cesium calcium cadmium iodide (Cs2CaCdI6), thin film exposing the (10-10) face, thickness ~7 Å, Br replacing the outermost I atoms by WC -> E_vac − E_VBM 5.42 eV
Na4InBr5 (I4/m), (100) surface, 19.2 Å film by r2SCAN+D4 -> E_vac − E_VBM 4.19 eV
bismuth indium sulfide (BiInS3) (Pnma, No. 62), (001) facet, t_film = 13.0 Å by r2SCAN+SOC -> E_vac − E_VBM 6.17 eV
Bi2Sb4S4Te5, 2D sheet by LDA -> E_vac − E_VBM 5.36 eV
CaBiO3 (P21/c), (010) surface, 9.0 Å film by r2SCAN+D3(BJ) -> E_vac − E_VBM 5.66 eV
CoC4N2H4Cl2, arsenic substitutional on carbon (As(C)) in a sheet, 1-in-8 replacement by r²SCAN (remark: doubtful: the run may have ended in a false, metastable or unconverged electronic or spin state) -> E_vac − E_VBM 4.55 eV
HfZrS2Se2, 2D sheet by PBEsol -> E_vac − E_VBM 5.77 eV
melilite-type Be2Y2SiO7, (100) facet, t_film = 3.6 Å by PBEsol -> E_vac − E_VBM 6.08 eV
Fr5HF4 (I4/m, No. 87), (001) facet, t_film = 9.2 Å by r²SCAN -> E_vac − E_VBM 3.33 eV
ZnSnPSb (Cc, No. 9), (010) facet, t_film = 12.7 Å by r²SCAN -> E_vac − E_VBM 4.94 eV
potassium lithium scandium chloride (K2LiScCl6) (I4/m, No. 87), (100) facet, t_film = 6.9 Å by r²SCAN -> E_vac − E_VBM 6.76 eV
mercury zinc sulfide (HgZn2S3) (P3m1, No. 156), (11-20) facet, t_film = 3.9 Å by HSE06 -> E_vac − E_VBM 6.60 eV